First-principles data

With r2SCAN on HSE06 geometries, we obtain for the Hᵢ–V(Hf) center in hafnium(IV) silicate (I4₁/amd, no. 141) (0 charge state, S = 1/2, symmetry close to C1) (remark: this charge is never the stable one) a summed spin population Σρ(H) of 0.00 electrons, a summed spin population Σρ(Hf) of -0.01 electrons, a summed spin population Σρ(O) of 1.02 electrons and a summed spin population Σρ(Si) of -0.01 electrons.
Calculations on the Hᵢ–N(O) center in B4 zinc monoxide (spin-1/2 center with charge +1, near-Cs symmetry) with PBEsol on HSE06 geometries yield a summed spin population Σρ(H) of 0.03 electrons, a summed spin population Σρ(N) of 0.43 electrons, a summed spin population Σρ(O) of 0.38 electrons and a summed spin population Σρ(Zn) of 0.15 electrons.
With DD-PBE0 on HSE06 geometries, we obtain for the Hᵢ–N(O) center in α-quartz silicon(IV) oxide (-1 charge state, S = 1/2, symmetry close to C1) (remark: this charge is never the stable one) a summed spin population Σρ(H) of 0.29 electrons, a summed spin population Σρ(N) of 0.09 electrons, a summed spin population Σρ(O) of 0.31 electrons and a summed spin population Σρ(Si) of 0.32 electrons.
With r2SCAN on HSE06 geometries, we obtain for the Hᵢ–Hᵢ center in monoclinic hafnium(IV) oxide (+1 charge state, S = 1/2, symmetry close to C1) (remark: this charge is never the stable one) a summed spin population Σρ(H) of 0.01 electrons, a summed spin population Σρ(Hf) of 0.64 electrons and a summed spin population Σρ(O) of 0.35 electrons.
Calculations on the Hᵢ–Hᵢ center in monoclinic zirconium(IV) oxide (P2₁/c, no. 14) (-1 charge state, S = 1/2, symmetry close to C1) with HSE06 (remark: this charge is never the stable one) yield a summed spin population Σρ(H) of 0.02 electrons, a summed spin population Σρ(O) of 0.28 electrons and a summed spin population Σρ(Zr) of 0.70 electrons.
With DD-PBE0 on HSE06 geometries, we obtain for the point defect Hᵢ in disilicon dinitride oxide (Cmc2₁, no. 36) (spin-1/2 center with charge 0, near-Cs symmetry) (remark: this charge is never the stable one) a summed spin population Σρ(H) of 0.86 electrons, a summed spin population Σρ(N) of 0.09 electrons, a summed spin population Σρ(O) of 0.06 electrons and a summed spin population Σρ(Si) of 0.00 electrons.